First-principles data

YScAlN3 [P3m1, no. 156] (+1.6% axial strain in the [1-100] direction) was studied in DFT (PBE), where its calculated minimum direct band gap equals 1.527 eV.
ordered Sn0.25Si0.25Ge0.5 [Cm, no. 8] was studied in DFT (PBE) (remark: doubtful: the gap is so narrow that the bands may be crossed or inverted), where its calculated band gap equals 0.12 eV.
Within MS2, rock-salt NaCl is found to have a calculated minimum direct band gap of 5.964 eV. When it is measured, the band gap is 8.5 eV (NaCl type).
Cu2MgSi2O6 [R-3, no. 148] was studied in MACE-MPA-0 (machine-learned potential), where its ΔHf equals -1.89 eV/atom.
Within DFT (PBE), hexagonal trisodium phosphide [P63/mmc, no. 194] is found to have a lowest ω_opt(Γ) (< 0 if imaginary) of 73.83 1/cm.
Within GW (G0W0@PBE), 2H-tungsten disulphide is found to have a calculated band gap of 1.47 eV. Experimentally, it has a band gap of 1.35 eV (indirect).
Within MACE-MPA-0 (machine-learned potential), HfMoZr2S8 [C2/m, no. 12] is found to have a volume of 22.3 Å³ per atom.
CuIr [P-3m1, no. 164] was studied in MACE-MPA-0 (machine-learned potential) (remark: without LO-TO splitting), where its ω_max(Γ) equals 227 1/cm.